Computed values

HSE06 predicts that oxygen interstitial (O_i) in a-In-Ga-Zn-O with In:Ga:Zn = 1:3:6 (where the defect of charge 0 is a peroxide species, first O coordinated to Ga at 1.88 Å and Zn at 2.04 Å, second to Ga at 1.99 Å and Zn at 2.00 Å, EF at the bottom of the conduction band, with respect to 1/2 O2) (remark: a learned potential made the glass; not checked against measurements, and a related check on crystals missed; one site in one model) has a formation energy (charge 0) of 1.22 eV and a formation energy (charge -2) of -0.97 eV.